Calculated properties

Crystal  Space group  System  Theory  Result  measured
orthorhombic GeSiO4  Imm2  -  DFT-PBEsol  average volume per atom 8.7 Å^3/atom  -
tetragonal Ti-Ag compound Ti2Ag  I4/mmm  pressure: 1.5 GPa  DFT-PBEsol  a-axis lattice constant 2.878 Å; mass density 6.892 g/cm^3; mean nearest-neighbour distance 2.797 Å; ⟨d_NN⟩ (Ti site, 12-fold coordination) 2.837 Å  Ti2Ag (MoSi2 type (C11b), I4/mmm) at ambient pressure: a = 2.95 Å